DFT results

ZnCoTi2 (P4/mmm) by r2SCAN+rVV10 => formation energy per atom -0.23 eV/atom
ordered Mg0.4Cd0.2Zn0.4Te (I-4m2) by TM (remark: doubtful: it includes the strain energy of another functional's geometry) => formation energy per atom -0.52 eV/atom
Zr2Co3Al (P63/mmc) by PET-OMat-S (machine-learned potential) => formation energy per atom -0.48 eV/atom
LaYCu4Si4 (Cmmm) by vdW-DF3-opt2 => formation energy per atom -0.60 eV/atom
In2AuAgMg2Te6 (P1) by HSE06 => formation energy per atom -0.58 eV/atom
AlNiPdHf (P6_3mc) by HSE06 (remark: doubtful: it includes the strain energy of another functional's geometry) => formation energy per atom -0.79 eV/atom
In3Ag8 (C2/m) by HSE06 (remark: doubtful: it includes the strain energy of another functional's geometry) => formation energy per atom -0.07 eV/atom
AuPt5Ca6 (Immm) by PBEsol => formation energy per atom -0.80 eV/atom
RuKO3 (R-3m) by AM05 (remark: doubtful: it includes the strain energy of another functional's geometry) => formation energy per atom -1.31 eV/atom
SiO2 (P2_12_12_1) by HSE06 => formation energy per atom -2.93 eV/atom; vs lab value: SiO2 (amorphous, vitreous): formation enthalpy -903.49 kJ/mol (298 K)
NbRhNi (Amm2) by HSE06 => formation energy per atom -0.43 eV/atom
ordered Zn0.6Cd0.2Hg0.2Se0.2Te0.8 (Pm) by r2SCAN (remark: doubtful: it includes the strain energy of another functional's geometry) => formation energy per atom -0.49 eV/atom
Y2Rh2Zn (C2/c) by r2SCAN+rVV10 => formation energy per atom -0.78 eV/atom
RuCo6 (R-3m) by optB86b-vdW (remark: doubtful: it includes the strain energy of another functional's geometry) => formation energy per atom 0.11 eV/atom
TiMo3 (Fm-3m) by revTPSS (remark: doubtful: it includes the strain energy of another functional's geometry) => formation energy per atom -0.12 eV/atom
PbCsCl2Br (P4/mbm) by SCAN+rVV10 (remark: doubtful: it includes the strain energy of another functional's geometry) => formation energy per atom -1.70 eV/atom
VTiC (R3m) by PET-OMAD-S (machine-learned potential) => formation energy per atom -0.61 eV/atom
PdAu2Sn2 (C2/c) by HSE06 (remark: doubtful: it includes the strain energy of another functional's geometry) => formation energy per atom -0.24 eV/atom
Sn2VS2Se4 (Cm) by r2SCAN+D3(BJ) (remark: doubtful: it includes the strain energy of another functional's geometry) => formation energy per atom -0.54 eV/atom
BiAc2Li4Rb2Sb3 (Cm) by r2SCAN => formation energy per atom -0.95 eV/atom
ordered Ba0.25Sr0.25Ca0.5Zr0.5Ti0.5O3 (R3m) by PBEsol => formation energy per atom -3.28 eV/atom
Ag3NiCo3Ru (P1) by PET-OMat-S (machine-learned potential) => formation energy per atom 0.32 eV/atom
GaHf6P2 (P-62m) by SOGGA (remark: doubtful: it includes the strain energy of another functional's geometry) => formation energy per atom -0.84 eV/atom
GaCu3Mg2 (P6_3/mmc) by HSE06 => formation energy per atom -0.24 eV/atom
Mo3TaCN (Imm2) by MS-PBEl (remark: doubtful: it includes the strain energy of another functional's geometry) => formation energy per atom -0.24 eV/atom
K8Na4P2BiSb (Imm2) by r2SCAN => formation energy per atom -0.46 eV/atom
Ta5Ti (P2_1/m) by HSE06 (remark: doubtful: it includes the strain energy of another functional's geometry) => formation energy per atom 0.04 eV/atom
Y3Ir (Pnma) by r2SCAN+SOC (remark: doubtful: it includes the strain energy of another functional's geometry) => formation energy per atom -0.62 eV/atom
Ga6Au6NiCo2 (R3) by PET-OMat-S (machine-learned potential) => formation energy per atom -0.10 eV/atom
Zn4BeTe5 (I-4) by SevenNet-l3i5 (machine-learned potential) => formation energy per atom -0.46 eV/atom
CuCaF5 (C2/c) by SOGGA11 (remark: not the ground state; doubtful: it includes the strain energy of another functional's geometry) => formation energy per atom -2.17 eV/atom
Ag3Cu3La2Sr (P-62m) by AM05 (remark: doubtful: it includes the strain energy of another functional's geometry) => formation energy per atom -0.13 eV/atom